{"compound": "MnPdPt4", "space_group": "#12", "method": "PBEsol+SOC", "remark": "not the ground state", "density of states within about 0.4 eV of the Fermi level [states/eV per atom]": 1.133, "largest spin moment on one atom [μB]": 3.698, "largest orbital moment on one atom, in size [μB]": 0.044}
{"compound": "V6RhCo", "space_group": "#200", "system": "neutral rhodium vacancy (Vac_Rh), calculated in a cell of 32 atoms", "method": "HISS", "density of states within about 0.4 eV of the Fermi level [states/eV per atom]": 0.622}
{"compound": "MgZnGaAl2", "space_group": "#107", "system": "substitutional indium impurity at the magnesium site (InMg), 1 in every 5 substituted", "method": "r2SCAN+SOC", "density of states within about 0.4 eV of the Fermi level [states/eV per atom]": 0.209}
{"compound": "TaNb12Sb3", "space_group": "Pmmm", "system": "neutral Sb-on-Nb antisite (site 2 of 5), 32-atom cell", "method": "N12", "remark": "doubtful: the average over energy may be far from the value at the Fermi level itself, and can even change the other way", "density of states within about 0.4 eV of the Fermi level [states/eV per atom]": 0.763}